r²SCAN+rVV10 run on free-standing (001) slab of polar orthorhombic (Pca21) HfO₂ with 6 cation layers, polar c axis, 1×2 supercell, 2 OH⁻ adsorbed on the positive surface and as many H⁺ on the negative surface per 52 Å² cell (remark: not checked against measurements; sensitive to the arrangement of H) finished: vacuum level at the polarization's positive face minus that at its negative face = 1.07 eV
r²SCAN on r²SCAN+rVV10 geometries run on free-standing (101) slab of polar orthorhombic (Pca21) ZrO₂ with 8 cation layers, polar axis: c, biaxial strain: +3%, adsorbates: none (remark: not checked against measurements; it may have no barrier to the lower form; only metastable) finished: vacuum level at the polarization's positive face minus that at its negative face = -0.90 eV
LDA on r²SCAN+rVV10 geometries run on free-standing (111) slab of polar orthorhombic (Pca21) Hf₀.₅Zr₀.₅O₂ with 5 cation layers, c-axis polarization, alternating hafnium and zirconium planes, uptake of 3 H₂O per face, negative face gaining 1 H⁺ from the positive face, both per 45 Å² cell (remark: not checked against measurements; sensitive to the arrangement of H) finished: vacuum level at the polarization's positive face minus that at its negative face = 0.87 eV